With PBE+D3(BJ), we obtain for WAsI (#187) (at a pressure of 1 GPa) a density of states within about 0.2 eV of the Fermi energy of 0.738 states/eV per atom.

Calculations on MgCd2BeTe4 (#8) with MACE-MPA-0+D3(BJ) (machine-learned potential) yield a G_VRH of 13.54 GPa, an E_Hill of 37.01 GPa, a νH of 0.367, a speed of sound (longitudinal, polycrystalline) of 3.534 km s⁻¹, a transverse acoustic velocity vT in polycrystalline form of 1.622 km s⁻¹ and a ΘD (elastic) of 173.2 K.

With GGA-PBEsol, we obtain for InGaPAs (#156) (at a pressure of 1 GPa) a volume of 23.7 Å3/atom.

With r²SCAN, we obtain for Mg6BSi2 (#189) a DOS(EF) of 0.167 states/eV per atom.

Calculations on CsNS (#38) with GGA-PBEsol yield a volume of 24.4 Å3/atom.

Calculations on marcasite-type ruthenium diarsenide (#58) (-1.5% uniaxial strain parallel to [010]) with GGA-PBEsol yield a CBM effective mass of 0.71 m_0.

With GGA-PBEsol, we obtain for SiP2O7 (P63/m) (-1.5% biaxial strain in the (0001) plane) a strain energy per atom of 2.999 meV per atom and a ⟨σ∥⟩ (tension positive) of -2.265 GPa.

With GGA-PBE, we obtain for In8SeSTe6 (Cmm2) (+3% uniaxial strain along [010]) a largest Te–ligand distance in the first coordination shell of 2.861 Å and an average transverse strain of -0.568 %.

Calculations on TiReS2Se2 (#156) (using the SnReS2Se2 cell parameters) with rev-vdW-DF2 yield a calculated VBM–CBM gap of 0.00 eV.

With GGA-PBE, we obtain for SnSiO4 (C2) (+1% uniaxial strain along [001]) (remark: doubtful) a mh* (harmonic average over directions) of 5.958 m_0.

With GGA-PBEsol, we obtain for ZrPdSi2 (#31) a cell parameter a of 4.000 Å, a b of 5.842 Å, a lattice parameter c of 5.272 Å, a density ρ of 6.841 g/cm3, a ⟨dNN⟩ of 2.561 Å and a shortest Si–neighbor distance in the first coordination shell of 2.494 Å.

Calculations on a free-standing 2D crystal of ZrSSe with DFT-LDA yield a calculated Eg (direct) of 0.586 eV.

Calculations on HgMgSeTe (#25) with PET-OMAD-S (machine-learned potential) yield a lowest zone-centre optic mode frequency (negative when imaginary) of 23.12 cm^-1.

With PET-OMat-S (machine-learned potential), we obtain for O3-NaScO2 a lowest zone-centre optic mode frequency (negative when imaginary) of 155.8 cm^-1.

With vdW-DF-cx, we obtain for La2FeAlO6 (#148) (biaxial ε∥ = +1.5%, (0001) plane) a net spin moment of 0.49 μ_B/atom.

With rev-vdW-DF2, we obtain for 3R-molybdenum ditelluride (remark: doubtful) a mh* (harmonic average over directions) of 1.358 m_0.